Calculated properties

According to PET-OMAD-S (machine-learned potential), rhombohedral TaSi7C8 (R3m, rhombohedral) has a C44 of 60.78 GPa and a Poisson's ratio (Hill) of 0.273.

At the DFT (PBEsol) level, Fe3NiN (Pm-3m) shows a C44 of 61.49 GPa, a maximum spin magnetic moment on a single atom of 2.228 μ_B, a Poisson's ratio (Hill) of 0.290, a longitudinal acoustic velocity (polycrystalline average) of 5.696 km s⁻¹, a polycrystalline shear wave velocity of 3.100 km s⁻¹ and a Debye temperature ΘD from the average sound velocity of 474.0 K.

At the MACE-MPA-0 (machine-learned potential) level, trigonal ScRu3Sn2 (P-3m1, trigonal) shows a C44 of 87.82 GPa, a Poisson's ratio (Hill) of 0.293, a longitudinal acoustic velocity (polycrystalline average) of 5.524 km s⁻¹, a polycrystalline shear wave velocity of 2.988 km s⁻¹ and a Debye temperature ΘD from the average sound velocity of 389.4 K.

According to MACE-MPA-0 (machine-learned potential), trigonal PbRuTeO6 (P312, trigonal) has a C44 of 32.93 GPa, a Poisson's ratio (Hill) of 0.298, a longitudinal acoustic velocity (polycrystalline average) of 4.402 km s⁻¹, a polycrystalline shear wave velocity of 2.359 km s⁻¹ and a Debye temperature ΘD from the average sound velocity of 318.5 K.

According to PET-OMat-S (machine-learned potential), rhombohedral W4Ni9 (R-3m, rhombohedral) has a C44 of 76.91 GPa, a Poisson's ratio (Hill) of 0.328, a longitudinal acoustic velocity (polycrystalline average) of 5.345 km s⁻¹, a polycrystalline shear wave velocity of 2.702 km s⁻¹ and a Debye temperature ΘD from the average sound velocity of 391.6 K.

At the SevenNet-0 (machine-learned potential) level, tetragonal Zr3Te (P4/mmm, tetragonal) shows a C44 of 43.94 GPa, a Poisson's ratio (Hill) of 0.341, a longitudinal acoustic velocity (polycrystalline average) of 4.652 km s⁻¹, a polycrystalline shear wave velocity of 2.286 km s⁻¹ and a Debye temperature ΘD from the average sound velocity of 270.8 K.

According to MACE-MPA-0 (machine-learned potential), rhombohedral GeCr2VS6 (R3, rhombohedral) has a C44 of 46.34 GPa, a maximum zone-centre vibrational frequency of the computational cell of 289.8 1/cm, a Poisson's ratio (Hill) of 0.265, a longitudinal acoustic velocity (polycrystalline average) of 5.627 km s⁻¹, a polycrystalline shear wave velocity of 3.183 km s⁻¹ and a Debye temperature ΘD from the average sound velocity of 403.6 K.

At the MACE-MPA-0 (machine-learned potential) level, hexagonal Ti3Ir2Zn3 (P-62m, hexagonal) shows a C44 of 53.44 GPa, a Poisson's ratio (Hill) of 0.330, a longitudinal acoustic velocity (polycrystalline average) of 4.230 km s⁻¹, a polycrystalline shear wave velocity of 2.130 km s⁻¹ and a Debye temperature ΘD from the average sound velocity of 284.2 K.

According to MACE-MPA-0 (machine-learned potential), trigonal Ru4IrCo5 (P3m1, trigonal) has a C44 of 102.2 GPa and a Poisson's ratio (Hill) of 0.283.

According to PET-MAD-S 1.6 (machine-learned potential), rhombohedral NbMo3 (R-3m, rhombohedral) has a C44 of 91.48 GPa, a Poisson's ratio (Hill) of 0.289, a longitudinal acoustic velocity (polycrystalline average) of 5.369 km s⁻¹, a polycrystalline shear wave velocity of 2.925 km s⁻¹ and a Debye temperature ΘD from the average sound velocity of 383.7 K.

At the DFT (PBEsol) level, Fe2HfF8 (I-42m) shows a C44 of 20.09 GPa, a maximum spin magnetic moment on a single atom of 3.488 μ_B, a Poisson's ratio (Hill) of 0.379, a longitudinal acoustic velocity (polycrystalline average) of 5.313 km s⁻¹, a polycrystalline shear wave velocity of 2.346 km s⁻¹ and a Debye temperature ΘD from the average sound velocity of 348.0 K.

At the MACE-MPA-0 (machine-learned potential) level, Ag3PS3 (R3c) (remark: doubtful: it relaxed to a cell whose proportions differ from the given one's by over 8%) shows a C44 of 6.79 GPa, a maximum zone-centre vibrational frequency of the computational cell of 407.7 1/cm, a Poisson's ratio (Hill) of 0.386, a longitudinal acoustic velocity (polycrystalline average) of 2.967 km s⁻¹, a polycrystalline shear wave velocity of 1.281 km s⁻¹ and a Debye temperature ΘD from the average sound velocity of 154.1 K.